Crystal  Symmetry  System  Theory  Remark  Result
product-side complex on the gas-phase ligand-exchange pathway from HfI4 + In(CH3)3 to Hf(CH3)I3 + In(CH3)2I  -  spin multiplicity 1  r2SCAN-D4//ωB97X-D3(BJ)  not checked against measurements  enthalpy at 298 K relative to the separated reactants -73.0 kJ/mol
amorphous ZrO2 on amorphous Al2O3  -  Zr atom (bonded to 6 O at 2.07 to 2.61 Å; 2.2 Å from the defect's centre; 1.6 Å into the amorphous ZrO2 from the interface) at an O vacancy (charge +1; spin moment 1 μB; 1.8 Å into the amorphous ZrO2 from the interface) in a stack  PBEsol ΔSCF on HSE06 geometries  atoms' shifts narrowly missed their lab check; one small model of the interface  initial-state part of the Zr 3d shift (relative to the same atom without the defect) -0.09 eV; final-state (screening) part of the Zr 3d shift (relative to the same atom without the defect) -0.61 eV
heavily Mn-doped 4H-SiC (P6_3mc) with 2.78% substitution on the Si sublattice (1.3×10²¹ cm⁻³)  -  periodically repeated neutral dopants, k site coordinated by 4 C, r2SCAN lattice constants of the pristine host, site symmetry 3m, no SOC  LAK on r2SCAN geometries  not checked against measurements; another form is close in energy, and other methods may prefer it  calculated mean energy of the lowest majority-spin impurity band in the gap (above the valence band edge) 1.24 eV; calculated bottom of the lowest majority-spin impurity band in the gap (above the valence band edge) 0.97 eV; calculated top of the lowest majority-spin impurity band in the gap (above the valence band edge) 1.74 eV; filling of the lowest majority-spin impurity band in the gap 82 %; share on Mn of the lowest majority-spin impurity band in the gap 52 %; share on Mn's neighbors of the lowest majority-spin impurity band in the gap 25 %
Hf-Au compound HfAu3  Pmmn  a < b setting  r2SCAN + Boltzmann transport  this method missed its lab check  electron mean free path at 295 K, as ρλ over the phonon-limited resistivity (along a) 7.47 nm; electron mean free path at 295 K, as ρλ over the phonon-limited resistivity (along b) 6.53 nm; electron mean free path at 295 K, as ρλ over the phonon-limited resistivity (along c) 6.45 nm; current-weighted electron mean free path at 295 K (along a) 7.92 nm; current-weighted electron mean free path at 295 K (along b) 7.31 nm; current-weighted electron mean free path at 295 K (along c) 6.88 nm
Ag/Rh(110) (single adatom)  -  -  transition-state theory on r2SCAN+rVV10 with PBEsol's prefactor  this method missed its lab check on barriers; the slab's magnetism may be an artefact; the prefactor is assumed, and may be tenfold off  rate per path of exchange with a surface atom (25 °C) 6.1e-05 s⁻¹; rate per path of exchange with a surface atom (100 °C) 0.13 s⁻¹; rate per path of exchange with a surface atom (250 °C) 760 s⁻¹; rate per path of exchange with a surface atom (400 °C) 95000 s⁻¹
wurtzite GaN  P63mc  Ge on Ga's site next to a vacancy of N, net spin 1 μB at charge +1 and 0 μB at charge 0  r2SCAN + one-dimensional multiphonon theory with HSE06 coupling  other routes probably dominate; such values missed their lab check badly, and real capture can be far faster  direct multiphonon capture cross-section at 300 K (electron capture at charge +1) 5.7e-15 cm²; direct multiphonon capture cross-section at 300 K (hole capture at charge 0) 2.2e-24 cm²
amorphous In-Ga-Zn oxide (In:Ga:Zn = 2:3:1)  -  In atom (with a share of the trapped electrons; neighbours O at 2.12, 2.19, 2.23 and 2.45 Å; nearest metal In at 2.75 Å; 2.91 Å from the defect) at interstitial H (charge -1; as a hydroxyl; nearest metals Ga at 2.5 Å, In at 2.7 Å, Ga at 2.9 Å, In at 2.9 Å and Ga at 3.1 Å)  HSE06 ΔSCF on r2SCAN geometries  not checked against measurements; a learned potential made the glass; metals trap two of the electrons, and in HSE06 such forms are almost never as stable as charge +1; without the cell's charged background, about 0.2 eV higher per unit of positive charge  core-level In 3d binding-energy shift (relative to its element's mean in the defect-free film) -0.74 eV
CH3CH(CH2)CH3* on Al-terminated NiAl(100)  -  -  rev-vdW-DF2  -  shortest bond from adsorbate C to surface Al 2.02 Å; C-C bond length within the adsorbate 1.53 Å; C-H bond length within the adsorbate 1.15 Å
single Ir adatom at an Ta-substituted B-type step of Ir(111), with every second edge atom replaced by Ta  -  -  transition-state theory on r2SCAN+rVV10  this method missed its lab check on barriers; the program warned about an electronic state; the added element's arrangement is assumed; the prefactor is assumed, and may be tenfold off  rate per path of descending the step by exchange (25 °C) 110000 s⁻¹
gaseous Si2H5(NiPr2)  -  name: (diisopropylamino)disilane  binary-encounter-Bethe (BEB) theory on G0W0 levels//ωB97X-D3(BJ)  not checked against measurements  total electron-impact ionization cross section at 10 eV 0.352 Å²; total electron-impact ionization cross section at 12 eV 0.988 Å²; total electron-impact ionization cross section at 15 eV 4.14 Å²; total electron-impact ionization cross section at 20 eV 11.0 Å²; total electron-impact ionization cross section at 30 eV 20.6 Å²; total electron-impact ionization cross section at 50 eV 27.7 Å²
4H-SiC  P6_3mc  silicon–magnesium defect pair (Si_C–Mg_Si), 4H, Q = 0, Si–C bonds of 1.88–1.89 Å (4 bonds) at the Si site and 1.89 Å (4 bonds) at the C site  DFT (r2SCAN)  such values missed their lab check  initial-state C 1s binding-energy shift from the perfect crystal (mean over 2 atoms 2.3 Å from the defect's centre, the lower in value of 2 sorts there) -0.56 eV; initial-state C 1s binding-energy shift from the perfect crystal (one atom 2.3 Å from the defect's centre, the higher in value of 2 sorts there) -0.45 eV; initial-state C 1s binding-energy shift from the perfect crystal (mean over 4 atoms 3.5 Å from the defect's centre, the lower in value of 2 sorts there) -0.07 eV; initial-state C 1s binding-energy shift from the perfect crystal (one atom 3.5 Å from the defect's centre, the higher in value of 2 sorts there) 0.59 eV
In_Hf defect near the interface between amorphous HfO2 and the amorphous InGaZnO4 beneath it  -  a-HfO2 side, 0.4 Å from interface 1, site with 6 O nearest neighbors  HISS  one site in one model; includes a wider rearrangement of the stack; involves a charge at which the stack's own anions bond to each other; not converged with the cell's size; the same calculation in HSE06 missed its lab check  transition level above valence band of amorphous InGaZnO4 (+1/-1) 2.04 eV